First-principles data

crystal & symmetry & measured & method & remark & spin moment of Dy [μB] \\
\hline
hcp dysprosium & P6$_3$/mmc & ordered moment = 9.5 μB (for Dy, same in ferromagnetic and helical states, neutron diffraction) & rev-vdW-DF2 & 4f moments left out & 0.00 \\